Simulation summary

Formula; System; Method; Remark; Result
low-quartz SiO2(0001) with 9.7 geminal silanols per square nanometre, in which 9.7 OH per square nanometre have been exchanged for Cl; one impact of a neutral 25 eV Ar atom, θ_i = 0°, b = 1.93 Å from Cl at +0.7 Å and 0.54 Å from O at −1.4 Å relative to the top, T_slab = 0 K; r2SCAN molecular dynamics; "the total energy wasn't well conserved; one trajectory, not a mean"; "energy of the most energetic Si recoil in the target 2.18 eV; energy of the most energetic O recoil in the target 8.96 eV; energy of the most energetic Cl recoil in the target 1.13 eV"
fluorinated monoclinic HfO2(001) surface with 7.6 bridging F atoms per nm²; Hf atom (bonded to 4 N, and to O and F of the surface) of intact adsorbed Hf(NMe2)4, surface concentration Γ = 0.95 nm⁻²; HSE06 ΔSCF on r2SCAN+rVV10 geometries; "not checked against measurements; one of several forms of this termination; the surface is metastable, as it has a lower form; less sure for a transition metal in a compound"; ΔE_b(Hf 4f7/2) with respect to Hf with 4 N nearest neighbors in gaseous Hf[N(CH3)2]4 1.42 eV
Be/Ge co-doped zinc-blende AlN (8.33% Be and 8.33% Ge, as fractions of cation sites); zero stress, one Al40Be4Ge4N48 special quasirandom structure (SQS); HSE06 on r2SCAN+rVV10 geometries; not checked against measurements; energy relative to the wurtzite phase 24.9 meV per formula unit
extra Sn atom in organosilicate glass (SiCOH) with one methyl group to three Si; total charge 0, sample mean over the set of cells; PBEsol on r2SCAN geometries; "not checked against measurements; the glass is a bond-switching model; an electronic state is unsure"; barrier for 10 Å migration out of its deepest site 1.87 eV